Calculations on Zr3Ti2Ge3 (space group P63/mcm) (face: (1 0 0)) with r²SCAN yield a surface energy of the most stable (100) termination of 1.82 J m⁻².

With r²SCAN, we obtain for Mn2CoAl (space group F-43m, no. 216) (face: (1 0 0)) a surface energy of the most stable (100) termination of 1.65 J m⁻² and a work function of the most stable (100) termination of 3.99 eV.

Calculations on Ba3ZnIr2O9 (space group P63/mmc, no. 194) (face: (1 0 0)) with r²SCAN yield a surface energy of the most stable (100) termination of 0.63 J m⁻² and a work function of the most stable (100) termination of 3.57 eV.

With r2SCAN+rVV10, we obtain for Zr3Ta2Ga3 (space group P63/mcm) (face: (1 0 0)) a surface energy of the most stable (100) termination of 2.08 J m⁻².

Calculations on Mn3Al9Ge (space group P63/mmc, no. 194) (face: (1 0 0)) with r²SCAN yield a surface energy of the most stable (100) termination of 1.02 J m⁻² and a work function of the most stable (100) termination of 4.61 eV.

Calculations on Zr4Ir2N (space group Fd-3m, no. 227) (face: (1 0 0)) with r²SCAN yield a surface energy of the most stable (100) termination of 2.00 J m⁻².

Calculations on Mn3Co4Ga (space group I4/mmm, no. 139) (face: (1 0 0)) with r²SCAN yield a surface energy of the most stable (100) termination of 1.41 J m⁻² and a work function of the most stable (100) termination of 4.52 eV.

With r²SCAN, we obtain for AlTi4N3 MAX phase (face: (1 0 0)) a surface energy of the most stable (100) termination of 1.92 J m⁻² and a work function of the most stable (100) termination of 3.48 eV.

With r²SCAN, we obtain for Hf4N (space group C2/m, no. 12) (face: (1 0 0)) a surface energy of the most stable (100) termination of 2.02 J m⁻² and a work function of the most stable (100) termination of 4.50 eV.

Calculations on cubic SrTiO3 (face: (1 0 0)) with r2SCAN+rVV10 yield a surface energy of the most stable (100) termination of 1.17 J m⁻².

Calculations on hollandite-type MnO2 (face: (1 0 0)) with r²SCAN yield a surface energy of the most stable (100) termination of 1.01 J m⁻².

With r2SCAN+rVV10, we obtain for Cd2GeSiAs4 (space group I-4, no. 82) (face: (1 0 0)) a surface energy of the most stable (100) termination of 0.81 J m⁻².

With r²SCAN, we obtain for Zr4Pt2N (space group Fd-3m, no. 227) (face: (1 0 0)) a surface energy of the most stable (100) termination of 2.02 J m⁻² and a work function of the most stable (100) termination of 3.56 eV.

With r²SCAN, we obtain for Pd3Te4 (space group C2/m, no. 12) (face: (1 0 0)) a surface energy of the most stable (100) termination of 0.23 J m⁻² and a work function of the most stable (100) termination of 4.75 eV.

With r²SCAN, we obtain for B2 LaAg (face: (1 0 0)) a surface energy of the most stable (100) termination of 0.87 J m⁻² and a work function of the most stable (100) termination of 3.00 eV.